compound	case	functional	remark	maximum restoring force on the F atom [eV/Å]	height gained by the fluorine atom at the force maximum [Å]	θ_exit (from the surface normal, as the F comes clear) [degrees]	lateral kinetic energy of the F atom as it clears the surface [eV]	lattice kinetic energy as the departing F atom clears the slab [eV]	max. displacement in the slab as the F gets clear [Å]
Si(100)-2×1 fully covered by F-Si-Si-F dimers	recoil ejection of F from the surface, kick 50° from the outward normal at a random open azimuth to the F atom, which has 1 F-Si bond to the surface and is outermost, 1.18 nm² cell at 0 K, one trajectory after a recoil of 9.212 eV	r²SCAN molecular dynamics	-	3.95	0.39	62	2.09	0.45	0.58
Si0.5Ge0.5(100)-(2×1), with one H on each dimer atom, then modified (H replaced by F: 1.6 per nm²)	recoil ejection of F from the surface, kick along the outward normal to the F atom, which has 1 F-Si bond to the surface and is outermost, 1.22 nm² cell at 0 K, one trajectory after a recoil of 6.783 eV	r²SCAN molecular dynamics	-	3.88	0.45	15	0.06	0.36	0.45
clean W(110) surface after addition of 1.2 F/nm²	recoil ejection of F from the surface, kick along the outward normal to the F atom, which has 2 F-W bonds to the surface and is outermost, 0.85 nm² cell at 0 K, one trajectory after a recoil of 5.294 eV	r²SCAN molecular dynamics	the fragment may still share charge with the slab where its flight was stopped	2.85	0.62	0	0.00	0.08	0.05